Within PBEsol, a Ni atom occupying a Nb lattice site in fergusonite NbO<sub>4</sub>Y [C2/c, #15] (1 out of 4) is found to have a net spin moment of the cell of 1 μB and a largest spin moment on one atom of 0.328 μB.
A Zr atom occupying an Y lattice site in BiCu<sub>2</sub>O<sub>2</sub>Se<sub>2</sub>Y [P4mm, #99] (1 out of 4) was studied in DD-PBE0 (remark: doubtful), where its net spin moment of the cell equals 0.250 μB and its largest spin moment on one atom equals 0.126 μB.
Within r2SCAN+D3(BJ), a Ta atom occupying a Ga lattice site in beta-GaS (1 out of 16) is found to have a net spin moment of the cell of 2 μB and a largest spin moment on one atom of 0.929 μB.
A neutral H interstitial defect in AlClS [P2<sub>1</sub>/m, #11] (supercell of 48 atoms) was studied in r2SCAN+D3(BJ), where its net spin moment of the cell equals 1 μB and its largest spin moment on one atom equals 0.257 μB.
Within r²SCAN, a Cr atom occupying a Sn lattice site in kesterite-type Cu<sub>2</sub>Se<sub>4</sub>SnZn (dopant: Cr, 12.5%) is found to have a net spin moment of the cell of 2 μB and a largest spin moment on one atom of 2.928 μB.
Within PBEsol, Hf substituting for Cd in zinc-blende CdTe [F-43m] (1 in 16) (remark: doubtful: the moment doesn't fit the electron count, so bands are partly filled on this k-mesh) is found to have a net spin moment of the cell of 1.75 μB and a largest spin moment on one atom of 0.616 μB.
Within r2SCAN-L, neutral antisite Li on the Y sublattice in F<sub>4</sub>LiY [I4<sub>1</sub>/a, #88] (supercell of 24 atoms) is found to have a net spin moment of the cell of 2 μB and a largest spin moment on one atom of 0.478 μB.
Ga substituting for Si in akimotoite (MgSiO3) [R-3] (1 in 8) was studied in r2SCAN+D3(BJ)-ATM, where its net spin moment of the cell equals 1 μB and its largest spin moment on one atom equals 0.099 μB.